DFT results

Formula & Symmetry & System & Method & Result \\
\hline
Ge1 In1 N4 P1 & I$\bar{4}$, No. 82 & - & DFT (r2SCAN) & E$_{f}$ -0.34 eV per atom \\
NaLaTc2O6 & R32 & - & hybrid DFT (HSE06) & E$_{f}$ -2.17 eV per atom \\
Ba2 Cr1 Mn1 O6 & Fm$\bar{3}$m, No. 225 & - & r2SCAN+U & highest magnetic moment on any atom 2.55 Bohr magnetons; magnetization 0.10 T; abs((N_↑ − N_↓)/(N_↑ + N_↓)) at E$_{F}$ 100 %; lowest energy among non-FM spin configurations, referenced to FM -74 meV per magnetic atom \\
Be1 F6 Pd1 & P$\bar{1}$, No. 2 & species: F2, start: crystal & r2SCAN+rVV10 & mass of F$_{2}$ liberated in step 1 per unit mass of starting material 8.3 % \\